Calculated properties

## SrCa$_5$S$_6$ (space group C2/m)
v2-sregTM results
orientationally averaged effective hole mass (harmonic average): 0.532 m₀

## MgHg$_2$Se$_3$ (space group Cmc2$_1$)
DFT (PBEsol) results
remark: doubtful: the gap is so narrow that the bands may be inverted
orientationally averaged effective hole mass (harmonic average): 0.091 m₀

## Mg$_2$ZnSTe$_2$ (space group Imm2)
PBEsol+D3 results
orientationally averaged effective hole mass (harmonic average): 0.381 m₀
G$_H$: 12.95 GPa
E$_{VRH}$: 35.94 GPa
ν$_H$: 0.387
longitudinal sound speed in the polycrystalline material: 4.148 km s⁻¹

## zinc metasilicate (space group P$\bar{1}$)
r2SCAN meta-GGA results
orientationally averaged effective hole mass (harmonic average): 2.190 m₀

## zirconium germanate (space group Cmmm)
mTASK results
orientationally averaged effective hole mass (harmonic average): 1.716 m₀

## AlGa$_2$AsO$_7$ (space group Cm)
r2SCAN meta-GGA results
orientationally averaged effective hole mass (harmonic average): 4.320 m₀

## Ba$_2$CdGa$_2$O$_6$ (space group C2/m)
HISS results
remark: doubtful
orientationally averaged effective hole mass (harmonic average): 1.196 m₀

## ordered GaP$_{0.375}$As$_{0.5}$Sb$_{0.125}$ (space group Pm)
DFT (PBEsol) results
remark: doubtful: the gap is so narrow that the bands may be inverted
orientationally averaged effective hole mass (harmonic average): 0.111 m₀